DFT results

Within HSE06 on r²SCAN geometries, a Zn atom (bonded to 3 O; to 4 O without the defect; 2.33 Å from the defect) at an O vacancy (charge +2; the missing O was bonded to 1 In, 1 Ga and 2 Zn; nearest metals Zn at 1.6 Å, In at 2.3 Å, Zn at 2.3 Å, Ga at 2.7 Å and In at 3.4 Å) in amorphous InGaZnO4 (cooled at 270 K/ps) (remark: such values missed their lab check; a learned potential made the glass) is found to have a ⁶⁷Zn NMR quadrupolar coupling parameter C_Q of 56.2 MHz.